Relaxed structures from a DFT study of the etch step (*As)2(*AsCl)InCl → the surface without it + InCl(g) (InCl leaving; once the site has reacted with 1 Cl2) on bare InAs(110)

They can include metastable forms and reference structures, such as a clean host or a free molecule. Learned potentials proposed many of the starting structures, and made any amorphous part.

A slab (As30Cl2In30), relaxed in r2SCAN+rVV10 with the first 24 atoms held:
62
Lattice="12.9027 0 0 0 12.1648 0 0 0 25" pbc="T T F"
As 2.15 1.718 6.001
As 6.451 1.719 6
As 10.752 1.718 6.001
As 2.151 7.801 6
As 6.451 7.801 6
As 10.752 7.801 6
In 0 0.429 6.724
In 4.301 0.43 6.723
In 8.601 0.43 6.723
In 0 6.512 6.723
In 4.301 6.512 6.723
In 8.602 6.512 6.723
In 2.15 3.001 8.326
In 6.451 3 8.326
In 10.753 3.001 8.326
In 2.151 9.083 8.326
In 6.451 9.083 8.326
In 10.752 9.083 8.326
As 0 4.536 8.421
As 4.301 4.535 8.42
As 8.602 4.535 8.42
As 0 10.617 8.421
As 4.301 10.618 8.421
As 8.602 10.618 8.421
As 6.448 1.493 10.499
As 2.142 1.545 10.561
As 10.763 1.538 10.565
In 0.006 6.064 10.575
In 4.295 6.093 10.567
In 8.602 6.094 10.563
As 2.141 7.638 10.566
As 6.449 7.649 10.585
As 10.764 7.628 10.558
In 0.006 12.14 10.583
In 4.27 12.149 10.572
In 8.625 12.149 10.563
In 6.428 3.077 12.593
As 0.027 4.512 12.708
As 8.611 4.528 12.699
As 4.274 4.559 12.725
As 0.015 10.618 12.745
As 8.603 10.579 12.691
As 4.298 10.664 12.724
In 2.173 2.947 12.821
In 10.768 3.006 12.784
In 2.183 9.077 12.814
In 10.776 9.058 12.804
In 6.404 9.079 12.853
In 8.822 0.348 14.396
In 0.013 0.437 14.446
In 0.006 6.499 14.396
In 8.578 6.492 14.411
In 4.304 6.52 14.461
As 6.393 1.384 14.651
In 3.996 0.03 14.85
As 2.137 7.8 15.144
As 10.746 7.768 15.118
As 2.104 1.783 15.186
As 10.792 1.784 15.17
As 6.462 7.805 15.171
Cl 6.555 2.914 16.246
Cl 4.316 10.728 16.695

A slab (As30ClIn29), relaxed in r2SCAN+rVV10 with the first 24 atoms held:
60
Lattice="12.9027 0 0 0 12.1648 0 0 0 25" pbc="T T F"
As 2.15 1.718 6.001
As 6.451 1.719 6
As 10.752 1.718 6.001
As 2.151 7.801 6
As 6.451 7.801 6
As 10.752 7.801 6
In 0 0.429 6.724
In 4.301 0.43 6.723
In 8.601 0.43 6.723
In 0 6.512 6.723
In 4.301 6.512 6.723
In 8.602 6.512 6.723
In 2.15 3.001 8.326
In 6.451 3 8.326
In 10.753 3.001 8.326
In 2.151 9.083 8.326
In 6.451 9.083 8.326
In 10.752 9.083 8.326
As 0 4.536 8.421
As 4.301 4.535 8.42
As 8.602 4.535 8.42
As 0 10.617 8.421
As 4.301 10.618 8.421
As 8.602 10.618 8.421
As 2.094 1.492 10.454
As 6.423 1.505 10.538
In 8.581 6.145 10.549
As 2.207 7.594 10.536
As 10.729 1.542 10.563
In 0.067 6.023 10.607
In 4.377 6.065 10.593
As 10.791 7.593 10.553
In 8.583 12.142 10.581
In 12.836 12.121 10.561
In 4.244 12.152 10.558
As 6.427 7.777 10.684
As 8.735 4.516 12.609
As 12.795 10.466 12.612
In 2.426 2.733 12.737
In 6.609 2.976 12.727
As 0.263 4.417 12.737
As 4.417 4.477 12.739
In 2.112 9.064 12.731
In 10.943 3.026 12.769
In 10.624 8.976 12.819
As 8.578 10.689 12.796
As 3.981 10.962 12.889
In 6.297 9.314 13.016
In 0.38 0.24 14.252
In 9.077 0.533 14.428
As 3.018 0.61 14.419
In 0.003 6.447 14.371
In 8.529 6.37 14.413
In 4.267 6.502 14.391
As 6.818 1.73 15.082
As 11.28 1.725 15.095
As 10.712 7.663 15.12
As 2.12 7.8 15.079
As 6.417 7.761 15.156
Cl 7.683 3.567 16.091

A slab (As30ClIn29), relaxed in r2SCAN+rVV10 with the first 24 atoms held:
60
Lattice="12.9027 0 0 0 12.1648 0 0 0 25" pbc="T T F"
As 2.15 1.718 6.001
As 6.451 1.719 6
As 10.752 1.718 6.001
As 2.151 7.801 6
As 6.451 7.801 6
As 10.752 7.801 6
In 0 0.429 6.724
In 4.301 0.43 6.723
In 8.601 0.43 6.723
In 0 6.512 6.723
In 4.301 6.512 6.723
In 8.602 6.512 6.723
In 2.15 3.001 8.326
In 6.451 3 8.326
In 10.753 3.001 8.326
In 2.151 9.083 8.326
In 6.451 9.083 8.326
In 10.752 9.083 8.326
As 0 4.536 8.421
As 4.301 4.535 8.42
As 8.602 4.535 8.42
As 0 10.617 8.421
As 4.301 10.618 8.421
As 8.602 10.618 8.421
As 2.091 1.493 10.455
As 6.42 1.502 10.535
As 2.208 7.598 10.538
As 10.728 1.544 10.564
In 0.07 6.025 10.605
In 4.375 6.067 10.592
In 8.583 6.138 10.554
As 10.791 7.59 10.552
In 8.583 12.144 10.579
In 12.835 12.118 10.562
In 4.239 12.15 10.558
As 6.429 7.773 10.681
As 8.729 4.516 12.623
As 12.795 10.471 12.617
In 2.42 2.74 12.735
In 6.608 2.964 12.728
As 0.258 4.42 12.736
As 4.419 4.473 12.735
In 2.113 9.069 12.736
In 10.938 3.028 12.772
In 10.624 8.98 12.813
As 8.58 10.69 12.792
As 3.983 10.964 12.892
In 6.299 9.315 13.01
In 0.38 0.254 14.247
In 9.076 0.531 14.428
As 3.02 0.618 14.418
In 8.533 6.388 14.409
In 0.007 6.45 14.371
In 4.269 6.496 14.387
As 6.801 1.699 15.072
As 11.274 1.727 15.099
As 10.717 7.671 15.116
As 2.127 7.797 15.079
As 6.414 7.765 15.154
Cl 7.638 3.535 16.097
